DFT results

Compound  Symmetry  System  Method  Remark  Result  experiment
monoclinic SnSb2SeS4  C2/m, monoclinic  spin polarization neglected  r²SCAN+rVV10  -  calculated min. direct gap 1.34 eV  -
monoclinic Sn2OF2  C2/m, monoclinic  -  HSE  -  calculated min. direct gap 3.27 eV  -
MgAgAs-type DyPdSb  -  -  r²SCAN  4f levels left out  calculated min. direct gap 1.13 eV  -
orthorhombic indium selenobromide  Pmmn, orthorhombic  -  HSE06+D3  -  calculated min. direct gap 1.85 eV; ρ_calc 5.67 g/cm³  InSeBr (CdCl2 type, R-3m): density = 5.11 g/cm³ (experimental density, not X-ray)
SiICl  P21/m  -  HSE06+D3  -  calculated min. direct gap 2.10 eV; ρ_calc 3.34 g/cm³; signed distance to the hull of all other phases (positive above) 66 meV/atom  -
orthorhombic KAg3O2  Ibam, orthorhombic  -  r²SCAN  -  calculated min. direct gap 0.94 eV  -
rhombohedral Zn2OF2  R3m, rhombohedral  -  HSE  -  calculated min. direct gap 1.64 eV  -
orthorhombic NaIn2Cl3  Cmmm, orthorhombic  -  HSE  -  calculated min. direct gap 1.82 eV  -
tetragonal bismuth orthophosphate  I4_1/amd, tetragonal  -  r²SCAN  -  calculated min. direct gap 5.22 eV  -
rhombohedral AlSbO3  R-3, rhombohedral  -  HSE  -  calculated min. direct gap 4.74 eV  -
orthorhombic KHoTi2O6  Pbcm, orthorhombic  -  HSE  4f levels left out  calculated min. direct gap 4.29 eV  -
β-SrCN2  R-3m  -  HSE  -  calculated min. direct gap 5.36 eV  -
trigonal SnGe2S3  P3m1, trigonal  -  HSE  -  calculated min. direct gap 2.39 eV  -
monoclinic GaBrCl  C2/m, monoclinic  -  HSE  -  calculated min. direct gap 4.01 eV  -
trigonal AlSnO3  P-31m, trigonal  -  HSE  -  calculated min. direct gap 3.55 eV  -
orthorhombic K2Sn2BiAs  Pmn2_1, orthorhombic  -  HSE  -  calculated min. direct gap 0.56 eV; ρ_calc 4.71 g/cm³  -
orthorhombic PtSnS  Pmn2_1, orthorhombic  -  r²SCANh  -  calculated min. direct gap 1.43 eV; ρ_calc 9.58 g/cm³  PtSnS (orthorhombic): density = 10.06 g/cm³ (X-ray density)
SbAsTe3  P3m1  -  HSE  -  calculated min. direct gap 0.57 eV  -
orthorhombic LaCuGeTe3  Cmcm, orthorhombic  -  HSE  -  calculated min. direct gap 1.31 eV  -
K2SnCl6  P21/c  -  HSE  -  calculated min. direct gap 4.13 eV  -
KSrAs  Pnma  -  r²SCAN+rVV10  -  calculated min. direct gap 1.73 eV  -
chalcopyrite silver thioaluminate  -  -  HSE  -  calculated min. direct gap 3.16 eV  band gap = 3.13 eV (chalcopyrite)
Sr3PbS4  Pmmm  -  HSE  -  calculated min. direct gap 2.94 eV; ρ_calc 4.56 g/cm³; signed distance to the hull of all other phases (positive above) -1 meV/atom  -
monoclinic CsUNbO6  P2_1/c, monoclinic  -  r²SCAN  -  calculated min. direct gap 2.67 eV  -